Compound  Symmetry  System  Functional  Remark  Principal ⁶⁹Ga hyperfine value (smallest in size) [MHz]  Principal ⁶⁹Ga hyperfine value (middle in size) [MHz]  Principal ⁶⁹Ga hyperfine value (largest in size) [MHz]
wurtzite GaN  P63mc  Si on Ga's site next to a vacancy of Ga, charge 0, spin 1, about C1 symmetry, nucleus: Ga with 4 N at 1.93 to 1.95 Å, 3.89 Å from the atom with the most spin, mean of 2 alike  HSE06  the ground state is unsure; the isotropic part lacks core polarization  -49.7  -50.7  -51.3
β-Ga2O3  -  N_O-V_Ga complex, charge +3, spin 1/2, on the Ga site with 4 O at a mean 1.84 Å and the O site with 3 Ga at a mean 1.91 Å, about Cs symmetry, nucleus: Ga with 5 O at 1.89 to 2.03 Å, 3.27 Å from the atom with the most spin, mean of 2 alike  HSE06  the isotropic part lacks core polarization  4.67  4.83  8.73